Simulation summary

triclinic SnHgCu2S2Se2 (P1) by r2SCAN => mean atomic volume 23.0 A^3/atom
tetragonal PdRhLa2B2N2 (P-4m2) by PBEsol => mean atomic volume 13.8 A^3/atom
rhombohedral Ga2Zr5C3 (R-3m) by HSE06 => mean atomic volume 16.1 A^3/atom
rhombohedral CuAuBr6 (R-3), -2% biaxial strain in the (0001) plane by r2SCAN => mean atomic volume 26.3 A^3/atom